DFT results

Compound & Case & Functional & Remark & Result \\
\hline
Pt2Si on Si(110), with segregated W & - & r2SCAN with HSE06 band edges & this method failed its lab check & Schottky barrier height for electrons 0.70 eV; Schottky barrier height for holes 0.42 eV \\
CdZnO (25% Cd)/ZnO, strained to In$_{0.25}$Ga$_{0.75}$N (0001) & - & HSE06 with spin–orbit coupling & this method failed a lab check: barrier for holes & ΔE$_{v}$ (Cd$_{0.25}$Zn$_{0.75}$O relative to ZnO) 0.106 eV \\
MgO(100) with a SrSnO$_{3}$(010) overlayer & - & r2SCAN+rVV10 & - & work of separation W$_{sep}$ 2.36 J m-2; closest atomic contact across the interface 2.07 angstrom; dipole-induced potential shift at the interface 0.64 eV \\
R-3m RbHoSe2(0001) on P63mc CdSe(10-10) & - & r2SCAN+rVV10 with HSE06 band edges & 4f levels left out & ΔE$_{v}$ (RbHoSe$_{2}$ relative to CdSe) 1.80 eV; ΔE$_{c}$ (RbHoSe$_{2}$ relative to CdSe) 2.90 eV \\
SiGe(110) with a Co$_{2}$MnSi(110) overlayer & - & r2SCAN+rVV10 & - & closest atomic contact across the interface 2.22 angstrom; dipole-induced potential shift at the interface -0.01 eV \\
Ba$_{0.5}$Ca$_{0.5}$Sn$_{0.25}$Ti$_{0.75}$O$_{3}$/BaTiO$_{3}$, strained to BaTiO$_{3}$ (001) & - & a dielectric-dependent hybrid with spin–orbit coupling & - & ΔE$_{v}$ (Ba$_{0.5}$Ca$_{0.5}$Sn$_{0.25}$Ti$_{0.75}$O$_{3}$ relative to BaTiO$_{3}$) -0.371 eV; computed band gap of Ba$_{0.5}$Ca$_{0.5}$Sn$_{0.25}$Ti$_{0.75}$O$_{3}$ 3.654 eV; computed band gap of BaTiO$_{3}$ 3.187 eV \\
AgI(110) on an AgCd$_{2}$GaS$_{4}$(100) substrate & - & r2SCAN+rVV10 with HSE06 band edges & - & ΔE$_{v}$ (AgI relative to AgCd$_{2}$GaS$_{4}$) 0.73 eV; ΔE$_{c}$ (AgI relative to AgCd$_{2}$GaS$_{4}$) 0.78 eV \\
Ti$_{3}$Al(0001) on a SiO$_{2}$(101) (P4$_{1}$2$_{1}$2) substrate & - & r2SCAN+rVV10 with HSE06 band edges & this method failed a lab check: a barrier's change between two metals on one substrate & Schottky barrier height for electrons 2.10 eV; Schottky barrier height for holes 5.46 eV \\
W(110) on berlinite-type GaPO$_{4}$(01$\bar{1}$2) & - & r2SCAN+rVV10 & this method failed a lab check: a work of adhesion's change between two substrates & work of separation W$_{sep}$ 1.82 J m-2; adhesion energy W$_{ad}$ (capped at twice the metal's surface energy) 1.82 J m-2; wetting angle θ 122 deg \\
ErAs(100) with a PtSn(10$\bar{1}$0) overlayer & - & r2SCAN+rVV10 & - & work of separation W$_{sep}$ 1.18 J m-2; closest atomic contact across the interface 2.56 angstrom; work function of PtSn minus that of ErAs 0.44 eV \\
Ag(111) on C(0001) (graphite type) & - & r2SCAN+rVV10 & - & interlayer distance at the interface 3.28 angstrom \\
CoAl(110) on Al-terminated 211 MAX-type Ta$_{2}$AlC(0001) & - & r2SCAN+rVV10 & - & work of separation W$_{sep}$ 3.81 J m-2; adhesion energy W$_{ad}$ (capped at twice the metal's surface energy) 3.81 J m-2; wetting angle θ 65 deg; interlayer distance at the interface 2.09 angstrom \\
Sb_Si substitutional impurity at the MoSi$_{2}$(110)∥Si(111) interface & 1.95×10¹⁴ per cm² & HSE & the contact is strongly strained; an idealized interface; the same calculation in r2SCAN failed its lab check & ΔE$_{seg}$ (bulk Si → interface) -0.93 eV; bulk-to-interface segregation energy ΔE$_{seg}$ (MoSi$_{2}$ bulk reference) -2.40 eV; partitioning energy (bulk MoSi$_{2}$ minus bulk Si) 1.46 eV \\
Ta$_{4}$AlC$_{3}$(0001) with a PdCoO$_{2}$(01$\bar{1}$2) overlayer & - & r2SCAN+rVV10 & - & work of separation W$_{sep}$ 3.99 J m-2; closest atomic contact across the interface 1.96 angstrom; work function of PdCoO$_{2}$ minus that of Ta$_{4}$AlC$_{3}$ 0.16 eV \\
HfO$_{2}$ covered by crystalline Ta$_{3}$Mo, with 4.5 interfacial O atoms per nm² & - & r2SCAN with HSE06 band edges & a learned potential made the glass; doubtful & Schottky barrier height for holes 3.981 eV \\
Mo0.75W0.25Te2 on ZrSeS & - & r2SCAN+rVV10 with HSE06 band edges & unreliable, as it has next to no gap & ΔE$_{c}$ (Mo$_{0.75}$W$_{0.25}$Te$_{2}$ relative to ZrSeS) 1.069 eV \\
InAlAs (68.75% In)/AlAsSb (37.5% Sb), strained to In$_{0.5625}$Ga$_{0.4375}$As (001) & - & HSE06 with spin–orbit coupling & - & ΔE$_{c}$ (AlAs$_{0.625}$Sb$_{0.375}$ relative to In$_{0.6875}$Al$_{0.3125}$As) 0.567 eV; ΔE$_{v}$ (In$_{0.6875}$Al$_{0.3125}$As relative to AlAs$_{0.625}$Sb$_{0.375}$) -0.057 eV; computed band gap of In$_{0.6875}$Al$_{0.3125}$As 1.000 eV; computed band gap of AlAs$_{0.625}$Sb$_{0.375}$ 1.509 eV \\
TaO$_{2}$(100) on a SrO$_{2}$(001) substrate & - & r2SCAN+rVV10 with HSE06 band edges & this method failed a lab check: a barrier's change between two metals on one substrate & Schottky barrier height for electrons 3.37 eV; Schottky barrier height for holes 1.33 eV \\
a-SiO$_{2}$/largely crystalline HfO$_{2}$ with a dipole layer of mixed oxide, 50% Ga plus 50% Sr & - & r²SCAN & a learned potential made the glass & gate threshold voltage shift -0.615 V; additional thickness 2.273 angstrom; per-cation energy referenced to the corresponding crystalline oxide -0.529 eV \\
R3m GeTe(11-20) on P63mc BeO(11-20) & - & r2SCAN+rVV10 & - & work of separation W$_{sep}$ 0.26 J m-2; closest atomic contact across the interface 3.19 angstrom; dipole-induced potential shift at the interface -0.03 eV \\
V on AlGaN2(10-10) & - & r2SCAN with HSE06 band edges & this method failed its lab check & Schottky barrier height for electrons 1.68 eV; Schottky barrier height for holes 2.51 eV \\
Al$_{2}$O$_{3}$ covered by Y$_{3}$Pd & - & r2SCAN with HSE06 band edges & a learned potential made the glass; doubtful & Schottky barrier height for holes 4.924 eV \\
CuAu(101) on LaScO3(001) (orthorhombic perovskite structure) & - & r2SCAN+rVV10 & - & interlayer distance at the interface 1.94 angstrom \\
ZrZn2 on Ge(111) & - & r2SCAN with HSE06 band edges & this method failed its lab check & Schottky barrier height for electrons 0.40 eV; Schottky barrier height for holes 0.25 eV \\